{"compound": "single adsorbed molybdenum atom on a pseudomorphic molybdenum double layer supported on Ru(0001)", "method": "transition-state theory on r²SCAN+rVV10", "remark": "not checked against measurements; the search for paths was incomplete; a lower route may have been missed; the adatom is partly embedded, or the surface buckles under it; probably depends on the cell's size; the added element's arrangement is assumed; the prefactor is assumed, and may be tenfold off", "k_hop per path along the easiest direction (T = 25 °C) [s⁻¹]": 330000, "k_hop per path along the easiest direction (T = 100 °C) [s⁻¹]": 1.2e+07, "k_hop per path along the easiest direction (T = 250 °C) [s⁻¹]": 7.9e+08, "k_hop per path along the easiest direction (T = 400 °C) [s⁻¹]": 8.5e+09}
{"compound": "W/Au(111) (single adatom, 1.5% biaxial tensile strain)", "method": "transition-state theory on r²SCAN+rVV10", "remark": "not checked against measurements; the adatom is metastable, as it's lower once it enters or rearranges the surface", "k_hop per path along the easiest direction (T = 25 °C) [s⁻¹]": 6.6e+10}
{"compound": "a single Co adatom on Ir(111) with a quarter monolayer of C", "method": "transition-state theory on RPBE with r²SCAN+rVV10's prefactor", "remark": "not checked against measurements; the added element's arrangement is assumed", "k_hop per path along the easiest direction (T = 25 °C) [s⁻¹]": 2.9e-12, "k_hop per path along the easiest direction (T = 100 °C) [s⁻¹]": 2.5e-07, "k_hop per path along the easiest direction (T = 250 °C) [s⁻¹]": 0.11, "k_hop per path along the easiest direction (T = 400 °C) [s⁻¹]": 140}
{"compound": "Au/Ag(111) (single adatom, 1.5% biaxial tensile strain)", "method": "transition-state theory on RPBE with r²SCAN+rVV10's prefactor", "remark": "not checked against measurements", "k_hop per path along the easiest direction (T = 25 °C) [s⁻¹]": 4.9e+10}
{"compound": "a single Mo adatom on Al(111) under 1.5% of biaxial compression", "method": "transition-state theory on RPBE with r²SCAN+rVV10's prefactor", "remark": "not checked against measurements; functionals disagree on its spin", "k_hop per path along the easiest direction (T = 25 °C) [s⁻¹]": 7.2e+09, "k_hop per path along the easiest direction (T = 100 °C) [s⁻¹]": 2.5e+10, "k_hop per path along the easiest direction (T = 250 °C) [s⁻¹]": 1e+11}
{"compound": "lone F ad-atom on Pd(100)", "method": "transition-state theory on PBEsol", "remark": "the same calculation in r2SCAN+rVV10 missed its lab check on barriers", "k_hop per path along the easiest direction (T = 25 °C) [s⁻¹]": 4.8e+10, "k_hop per path along the easiest direction (T = 100 °C) [s⁻¹]": 1.2e+11}
{"compound": "single Co adatom on Cu(100) with W in a quarter of its top layer", "method": "transition-state theory on PBEsol", "remark": "not checked against measurements; a lower site may have been missed; the adatom is metastable, as it's lower once it enters or rearranges the surface; the adatom is partly embedded, or the surface buckles under it; the added element's arrangement is assumed", "k_hop per path along the easiest direction (T = 25 °C) [s⁻¹]": 56, "k_hop per path along the easiest direction (T = 100 °C) [s⁻¹]": 8600, "k_hop per path along the easiest direction (T = 250 °C) [s⁻¹]": 2.6e+06, "k_hop per path along the easiest direction (T = 400 °C) [s⁻¹]": 6.3e+07}
{"compound": "a single Au adatom on Rh(111) under 3% of biaxial tension", "method": "transition-state theory on RPBE with PBEsol's prefactor", "remark": "not checked against measurements", "k_hop per path along the easiest direction (T = 25 °C) [s⁻¹]": 1.3e+10, "k_hop per path along the easiest direction (T = 100 °C) [s⁻¹]": 3.3e+10}
{"compound": "isolated Pd adatom on H-passivated Si(111) with one H per top-layer Si atom", "method": "transition-state theory on r²SCAN+rVV10", "remark": "this method missed its lab check on barriers; the adatom is metastable, as it's lower once it enters or rearranges the surface; it lies within the top layers, so is no ordinary adatom; the saddle lies beneath the surface; only a scale, as the barrier is under 3 kT", "k_hop per path along the easiest direction (T = 400 °C) [s⁻¹]": 1.3e+11}
{"compound": "a single Mn adatom on Pt(111) under 3% of biaxial tension", "method": "transition-state theory on RPBE with PBEsol's prefactor", "remark": "not checked against measurements; only a scale, as the barrier is under 3 kT", "k_hop per path along the easiest direction (T = 400 °C) [s⁻¹]": 2.6e+11}
{"compound": "lone W adatom on two epitaxial Nb monolayers strained to the in-plane lattice of the underlying Mo(110)", "method": "transition-state theory on PBEsol with r²SCAN+rVV10's prefactor", "remark": "not checked against measurements; the added element's arrangement is assumed", "k_hop per path along the easiest direction (T = 25 °C) [s⁻¹]": 180000, "k_hop per path along the easiest direction (T = 100 °C) [s⁻¹]": 4.4e+06, "k_hop per path along the easiest direction (T = 250 °C) [s⁻¹]": 1.7e+08, "k_hop per path along the easiest direction (T = 400 °C) [s⁻¹]": 1.3e+09}
{"compound": "single Cr adatom on one-layer WS2", "method": "transition-state theory on HSE06//r²SCAN+rVV10 with r²SCAN+rVV10's prefactor", "remark": "the same calculation in r2SCAN+rVV10 missed its lab check on barriers", "k_hop per path along the easiest direction (T = 25 °C) [s⁻¹]": 1.8e+11}